Simulation summary

crystal; system; method; result
Rh(NH3)5(H2O)³⁺ (aq); six-coordinate octahedral, total spin 0; ωB97M-V/SMD//B3LYP-D4 with no outer waters; "Rh partial atomic charge (IAO) 1.21 e; IAO fragment charge averaged over the NH3 ligands 0.32 e; intrinsic atomic orbital (IAO) charge of the aqua ligand 0.19 e; max q_IAO(H) 0.445 e"
aqueous [Rh(C2O4)(H2O)4]⁺; "octahedral, singlet, ligand bound by 2 carboxyl O; ligand, in any protonation state: oxalate"; ωB97M-V/SMD//B3LYP-D4 with no outer waters; "Rh partial atomic charge (IAO) 1.39 e; net IAO partial charge on the bound oxalate -1.27 e; average intrinsic atomic orbital (IAO) charge per coordinated water molecule 0.22 e; max q_IAO(H) 0.452 e"